Q: What does rVV10 give for rhombohedral CaAgSCl (R-3m, no. 166)?
A: The C13 is 25.03 GPa, the C33 is 36.11 GPa, the C44 is 18.51 GPa, the VRH Poisson's ratio is 0.293, the longitudinal wave velocity of the polycrystalline aggregate is 3.935 km/s and the transverse wave speed cT in a polycrystalline solid is 2.130 km/s.

Task: estimate the HISS result for tetragonal MgAg2SiTe4 (I-4, no. 82).
Answer: C13 37.18 GPa, C33 56.27 GPa, C44 20.87 GPa, VRH Poisson's ratio 0.340, longitudinal wave velocity of the polycrystalline aggregate 3.502 km/s and transverse wave speed cT in a polycrystalline solid 1.724 km/s

Task: estimate the PBEsol result for Sc4In2GaN7 (R3m).
Answer: C13 101.0 GPa, C33 397.3 GPa, C44 104.0 GPa, VRH Poisson's ratio 0.254, longitudinal wave velocity of the polycrystalline aggregate 7.755 km/s and transverse wave speed cT in a polycrystalline solid 4.456 km/s

Task: estimate the PBEsol result for LaFeGe (I41md) (remark: not the ground state).
Answer: C13 65.11 GPa, C33 116.2 GPa, C44 28.96 GPa, largest atomic spin magnetic moment 1.804 Bohr magnetons, VRH Poisson's ratio 0.340 and longitudinal wave velocity of the polycrystalline aggregate 4.154 km/s

Q: What does optB88-vdW give for hexagonal SrLiAs (P6_3/mmc, no. 194)?
A: The C13 is 20.80 GPa, the C33 is 66.04 GPa, the C44 is 35.65 GPa, the VRH Poisson's ratio is 0.169, the longitudinal wave velocity of the polycrystalline aggregate is 4.750 km/s and the transverse wave speed cT in a polycrystalline solid is 2.998 km/s.

Q: What does PBEsol give for rhombohedral Mg2HgZn2Te5 (R3m, no. 160)?
A: The C13 is 27.71 GPa, the C33 is 73.12 GPa, the C44 is 12.27 GPa, the VRH Poisson's ratio is 0.338, the longitudinal wave velocity of the polycrystalline aggregate is 3.389 km/s and the transverse wave speed cT in a polycrystalline solid is 1.675 km/s.

Q: What does r2SCAN give for RbYIn2I6 (R3)?
A: The C13 is 9.02 GPa, the C33 is 10.87 GPa, the C44 is 4.60 GPa, the VRH Poisson's ratio is 0.421, the longitudinal wave velocity of the polycrystalline aggregate is 1.814 km/s and the transverse wave speed cT in a polycrystalline solid is 0.671 km/s.

Task: estimate the HSE06 result for tetragonal MgSc2Ni (P4/mmm, no. 123).
Answer: C13 48.31 GPa, C33 77.78 GPa, C44 48.13 GPa, VRH Poisson's ratio 0.267, longitudinal wave velocity of the polycrystalline aggregate 5.671 km/s and transverse wave speed cT in a polycrystalline solid 3.197 km/s

Task: estimate the PBEsol result for rhombohedral Ag3SeF (R3, no. 146).
Answer: C13 36.18 GPa, C33 51.32 GPa, C44 14.16 GPa, VRH Poisson's ratio 0.379, longitudinal wave velocity of the polycrystalline aggregate 3.070 km/s and transverse wave speed cT in a polycrystalline solid 1.356 km/s

Task: estimate the PBEsol result for tetragonal Li2Be2PAs (P4mm, no. 99).
Answer: C13 22.90 GPa, C33 107.9 GPa, C44 39.11 GPa, VRH Poisson's ratio 0.224, longitudinal wave velocity of the polycrystalline aggregate 6.366 km/s and transverse wave speed cT in a polycrystalline solid 3.797 km/s

Task: estimate the HSE06 result for tetragonal Sc2HfGa (P4/mmm, no. 123).
Answer: C13 71.07 GPa, C33 106.3 GPa, C44 91.93 GPa, VRH Poisson's ratio 0.235, longitudinal wave velocity of the polycrystalline aggregate 4.825 km/s and transverse wave speed cT in a polycrystalline solid 2.838 km/s

Q: What does PBEsol give for Ba3Sc2Cu2O5S2 (I4/mmm)?
A: The C13 is 64.64 GPa, the C33 is 106.4 GPa, the C44 is 54.41 GPa, the VRH Poisson's ratio is 0.279, the longitudinal wave velocity of the polycrystalline aggregate is 5.332 km/s and the transverse wave speed cT in a polycrystalline solid is 2.951 km/s.

Q: What does PBEsol give for tetragonal Zr2Pt2GaAs (I-42d, no. 122)?
A: The C13 is 123.7 GPa, the C33 is 207.0 GPa, the C44 is 69.38 GPa, the VRH Poisson's ratio is 0.333, the longitudinal wave velocity of the polycrystalline aggregate is 4.715 km/s and the transverse wave speed cT in a polycrystalline solid is 2.360 km/s.

Q: What does PBEsol give for tetragonal NiAu2In (P4/mmm, no. 123)?
A: The C13 is 140.8 GPa, the C33 is 185.0 GPa, the C44 is 44.56 GPa, the Drude plasma energy ħω_p averaged over directions is 5.873 eV, the in-plane Drude plasma frequency is 6.279 eV and the free-carrier plasma energy in the c direction is 4.962 eV.

Task: estimate the PBEsol result for rhombohedral Ba2AgN (R3m, no. 160).
Answer: C13 22.28 GPa, C33 68.16 GPa, C44 18.11 GPa, VRH Poisson's ratio 0.322, longitudinal wave velocity of the polycrystalline aggregate 2.983 km/s and transverse wave speed cT in a polycrystalline solid 1.530 km/s

Task: estimate the PBEsol result for tetragonal Mg2CdHgTe4 (I-4, no. 82).
Answer: C13 33.56 GPa, C33 49.45 GPa, C44 17.80 GPa, VRH Poisson's ratio 0.352, longitudinal wave velocity of the polycrystalline aggregate 3.215 km/s and transverse wave speed cT in a polycrystalline solid 1.534 km/s

Q: What does PBEsol give for trigonal MgCd4ZnS6 (P3m1, no. 156)?
A: The C13 is 45.30 GPa, the C33 is 104.2 GPa, the C44 is 16.08 GPa, the VRH Poisson's ratio is 0.363, the longitudinal wave velocity of the polycrystalline aggregate is 4.486 km/s and the transverse wave speed cT in a polycrystalline solid is 2.079 km/s.

Q: What does HISS give for tetragonal Li2RaPbSe4 (I-42m, no. 121)?
A: The C13 is 22.55 GPa, the C33 is 41.05 GPa, the C44 is 16.38 GPa, the VRH Poisson's ratio is 0.288, the longitudinal wave velocity of the polycrystalline aggregate is 3.149 km/s and the transverse wave speed cT in a polycrystalline solid is 1.717 km/s.

Task: estimate the vdW-DF3-opt1 result for K2ScH5 (P4/mmm).
Answer: C13 5.73 GPa, C33 65.89 GPa, C44 7.55 GPa, VRH Poisson's ratio 0.251, longitudinal wave velocity of the polycrystalline aggregate 4.518 km/s and transverse wave speed cT in a polycrystalline solid 2.605 km/s

Task: estimate the PBEsol result for tetragonal In2Se5 (I4/m, no. 87).
Answer: C13 11.35 GPa, C33 78.34 GPa, C44 10.66 GPa, VRH Poisson's ratio 0.216, longitudinal wave velocity of the polycrystalline aggregate 2.862 km/s and transverse wave speed cT in a polycrystalline solid 1.723 km/s

Task: estimate the HSE06 result for rhombohedral LaCu2Si (R-3m, no. 166).
Answer: C13 51.08 GPa, C33 124.8 GPa, C44 27.43 GPa, VRH Poisson's ratio 0.295, longitudinal wave velocity of the polycrystalline aggregate 4.684 km/s and transverse wave speed cT in a polycrystalline solid 2.524 km/s

Q: What does rVV10 give for Li2TeI6 (R-3)?
A: The C13 is 10.01 GPa, the C33 is 25.82 GPa, the C44 is 7.35 GPa and the VRH Poisson's ratio is 0.275.

Q: What does HSE06 give for PtCuGa2 (I-4m2)?
A: The C13 is 101.9 GPa, the C33 is 231.1 GPa, the C44 is 46.83 GPa, the VRH Poisson's ratio is 0.381, the longitudinal wave velocity of the polycrystalline aggregate is 4.115 km/s and the transverse wave speed cT in a polycrystalline solid is 1.807 km/s.

Q: What does PBEsol give for hexagonal TiTe (P-6m2, no. 187)?
A: The C13 is 77.37 GPa, the C33 is 217.1 GPa, the C44 is 107.4 GPa, the VRH Poisson's ratio is 0.227, the longitudinal wave velocity of the polycrystalline aggregate is 5.167 km/s and the transverse wave speed cT in a polycrystalline solid is 3.072 km/s.

Q: What does PBEsol give for trigonal SrAg2S2 (P-3m1, no. 164)?
A: The C13 is 44.79 GPa, the C33 is 103.3 GPa, the C44 is 22.40 GPa, the VRH Poisson's ratio is 0.323, the longitudinal wave velocity of the polycrystalline aggregate is 4.206 km/s and the transverse wave speed cT in a polycrystalline solid is 2.151 km/s.

Q: What does PBEsol give for tetragonal TaIrPtNi (I-4m2, no. 119)?
A: The C13 is 230.9 GPa, the C33 is 442.8 GPa, the C44 is 156.8 GPa, the VRH Poisson's ratio is 0.305, the longitudinal wave velocity of the polycrystalline aggregate is 5.062 km/s and the transverse wave speed cT in a polycrystalline solid is 2.682 km/s.

Task: estimate the HSE06 result for rhombohedral LiLaAg2 (R-3m, no. 166).
Answer: C13 35.69 GPa, C33 70.42 GPa, C44 18.03 GPa, VRH Poisson's ratio 0.336, longitudinal wave velocity of the polycrystalline aggregate 3.312 km/s and transverse wave speed cT in a polycrystalline solid 1.646 km/s

Task: estimate the r2SCAN result for EuAg2GaGe (I4mm).
Answer: C13 62.68 GPa, C33 113.5 GPa, C44 36.61 GPa, largest atomic spin magnetic moment 6.832 Bohr magnetons, VRH Poisson's ratio 0.307 and longitudinal wave velocity of the polycrystalline aggregate 3.757 km/s

Q: What does PBEsol give for tetragonal LiAgAl2S4 (I-4, no. 82)?
A: The C13 is 51.06 GPa, the C33 is 74.44 GPa, the C44 is 30.78 GPa, the VRH Poisson's ratio is 0.334, the longitudinal wave velocity of the polycrystalline aggregate is 5.362 km/s and the transverse wave speed cT in a polycrystalline solid is 2.678 km/s.

Q: What does HISS give for HfAlC2 (P4/mmm)?
A: The C13 is 103.7 GPa, the C33 is 338.1 GPa, the C44 is 75.57 GPa, the VRH Poisson's ratio is 0.287, the longitudinal wave velocity of the polycrystalline aggregate is 6.383 km/s and the transverse wave speed cT in a polycrystalline solid is 3.490 km/s.

Q: What does PBEsol give for tetragonal Cr5S4 (I4/m, no. 87) (remark: not the ground state)?
A: The C13 is 90.53 GPa, the C33 is 220.1 GPa, the C44 is 111.1 GPa, the largest atomic spin magnetic moment is 0.477 Bohr magnetons, the VRH Poisson's ratio is 0.223 and the longitudinal wave velocity of the polycrystalline aggregate is 6.683 km/s.

Q: What does PBEsol give for tetragonal Zn5S2SeTe2 (I-4m2, no. 119)?
A: The C13 is 50.39 GPa, the C33 is 82.86 GPa, the C44 is 36.91 GPa, the VRH Poisson's ratio is 0.305, the longitudinal wave velocity of the polycrystalline aggregate is 4.380 km/s and the transverse wave speed cT in a polycrystalline solid is 2.319 km/s.